First-principles data

cubic NiPd$_{2}$Zn (space group Fm-3m) by DFT-r2SCAN => enthalpy of formation -0.3 eV per atom
orthorhombic TiGe (space group Pnma) by DFT-PBEsol => enthalpy of formation -0.7 eV per atom
TbFe4Si2 (space group #58) by DFT-r2SCAN => enthalpy of formation -0.4 eV per atom
monoclinic Co$_{2}$RuSb$_{4}$ (space group P2$_{1}$/c) by r²SCAN+rVV10 => enthalpy of formation -0.1 eV per atom
monoclinic VMoF$_{8}$ (space group P2$_{1}$) by HSE06+D3 => enthalpy of formation -2.8 eV per atom
orthorhombic vanadium monoxide (VO) (space group Pbcm) by r²SCAN+U => enthalpy of formation -1.8 eV per atom; vs experiment: VO (Fm-3m): formation enthalpy -420 kJ/mol, or -2.2 eV/atom (298 K)
trigonal Zn$_{2}$In$_{2}$Se$_{5}$ (space group P3m1) by r²SCAN+rVV10 => enthalpy of formation -0.7 eV per atom
triclinic Ag$_{3}$ScO$_{3}$ (space group P-1) by DFT-r2SCAN => enthalpy of formation -1.5 eV per atom
ZrTi2O2 (space group Cmmm) by DFT-r2SCAN => enthalpy of formation -2.3 eV per atom
orthorhombic CuZn$_{2}$O$_{3}$ (space group Imm2) by DFT-r2SCAN => enthalpy of formation -1.2 eV per atom
orthorhombic Sr$_{2}$RuIO$_{6}$ (space group Pmn2$_{1}$) by DFT-r2SCAN => enthalpy of formation -1.9 eV per atom
triclinic BiTi$_{2}$O$_{5}$ (space group P-1) by r²SCAN+U+rVV10 => enthalpy of formation -2.7 eV per atom
MgVBe2 (space group P4/mmm) by DFT-r2SCAN => enthalpy of formation 0.2 eV per atom
rhombohedral Sc$_{3}$InSe$_{4}$ (space group R-3m) by r²SCAN+rVV10 => enthalpy of formation -1.6 eV per atom
Ta2O2N (space group P63/m) by DFT-r2SCAN => enthalpy of formation -2.2 eV per atom
hexagonal NiRh$_{2}$Sb$_{3}$ (space group P6$_{3}$/mmc) by r²SCAN+rVV10 => enthalpy of formation -0.4 eV per atom